Computed values

Q: What does r2SCAN give for Ca2ZrTiSi2O10 in P-1?
A: The mean linear thermal expansion at 300 K in the full quasi-harmonic approximation by r2SCAN is 6.7 10⁻⁶/K and the share of the positive part of the expansion at 300 K that modes with a negative Grüneisen parameter cancel, by r2SCAN is 1 %.

Q: What does r2SCAN+DMFT at 600 K with a fixed double counting give for Ba4Ir2O9 in P321 (double counting: fixed, kelvin: 600)?
A: The magnetic ions' share of the states at the poorer edge of the gap by DMFT, taken as 0 if there is no gap or a wide band sets it is 0.00 %.

Q: What does HSE06 give for Pt2Sc2O7 in Fd-3m?
A: The calculated band gap is 3.6 eV.

Q: What does PBEsol against the same mixture relaxed again give for HfCo2B2 in I4/mmm (compare: mixture)?
A: The energy in PBEsol above the mixture of its competing phases is -104 meV per atom.

Q: What does r2SCAN give for TaCo2B2 in C2/m?
A: The density is 10.96 g/cm³, the energy above competing phases is 107 meV/atom, the cohesive energy is 6.35 eV/atom and the states at Fermi level is 0.37 per eV per atom.

Q: What does r2SCAN give for the IrB3 (10-11) surface in P6_3/mmc?
A: The work function is 5.1 eV.

Task: estimate the r2SCAN result for the ScOs2Si2 (001) surface in I4/mmm.
Answer: surface energy 1.5 J/m²

Task: estimate the r2SCAN result for Na6Ca3U2O12 in C2.
Answer: density 4.72 g/cm³, energy above competing phases 37 meV/atom and cohesive energy 5.29 eV/atom

Task: estimate the r2SCAN+rVV10 result for In3AlSb4 in P-43m.
Answer: shear modulus 12 GPa and Young's modulus 31 GPa

Task: estimate the r2SCAN result for the Zn3MnS4 (11-20) surface in P3m1.
Answer: surface energy 0.5 J/m²

Task: estimate the r2SCAN+U+rVV10 result for Mn2V3O8 in C2/m.
Answer: shear modulus 49 GPa and Young's modulus 134 GPa

Task: estimate the r2SCAN result for the CsCl-type ScIr (100) surface.
Answer: work function 3.6 eV

Task: estimate the HSE06 result for yttrium disulfide in P2_1/c.
Answer: calculated least direct gap 1.99 eV

Q: What does r2SCAN give for TiTaRu2 in Fm-3m?
A: The bulk modulus is 251 GPa.

Task: estimate the r2SCAN+rVV10 result for NaAsTe2 in C2/c.
Answer: bulk modulus 21 GPa

Task: estimate the derived from the RPA on the spins' coupling (on r2SCAN+U's orbitals) result for Gd3CuO6 in P-1.
Answer: lead of the best antiparallel order over parallel spins by the RPA 1.6 meV per magnetic atom

Task: estimate the derived from the RPA on the spins' coupling (on r2SCAN+U's orbitals) result for LiVOF3 in P2_1 (remark: too small to rank the orders).
Answer: lead of the best antiparallel order over parallel spins by the RPA 0.1 meV per magnetic atom

Q: What does r2SCAN+DMFT at 600 K with a fixed double counting give for FeIr3 in Pm-3m?
A: The magnetic ions' share of the states at the poorer edge of the gap by DMFT, taken as 0 if there is no gap or a wide band sets it is 0.00 %.

Task: estimate the PBEsol+DMFT at 600 K with a fixed double counting, paramagnetic result for Ti2Cu3 in I4/mmm.
Answer: paramagnet's gap by DMFT 0.0 eV, mass enhancement by DMFT 1.36, electronic heat capacity coefficient γ by DMFT, per formula unit 19.3 mJ/(mol K²), largest instantaneous local moment along one axis by DMFT 1.70 μB and paramagnet's largest lasting local moment along one axis by DMFT 0.39 μB

Task: estimate the r2SCAN result for brownmillerite-type C2A.
Answer: bulk modulus 155 GPa

Q: What does r2SCAN give for Ni2CrS4 in Imma?
A: The formation energy is -0.7 eV per atom.

Q: What does diffusion Monte Carlo on cohesion (with LDA's fixed nodes, against r2SCAN) give for Sr2O(CN2) in R-3m?
A: The correction by diffusion Monte Carlo to the cohesive energy is -0.05 eV per atom.

Q: What does r2SCAN give for La2Ni in C2/m?
A: The density is 6.59 g/cm³, the energy above competing phases is 17 meV/atom, the cohesive energy is 4.36 eV/atom and the states at Fermi level is 0.91 per eV per atom.

Task: estimate the r2SCAN result for L21 ScCu2Al.
Answer: formation energy -0.4 eV per atom